DFT results

formula; symmetry; case; method; result
Co2 Cu1 Ti3; P4/mmm; -1.5% biaxial strain in the (001) plane; r²SCAN; (001) out-of-plane strain 1.611 %
InGa6As5Sb2; Imm2; -; r²SCAN; "a-axis length 4.143 Å; b 4.151 Å; unit-cell edge length c 41.04 Å; density 5.417 g/cm3; avg. NN distance r_NN 2.520 Å; min. As–1NN distance 2.481 Å"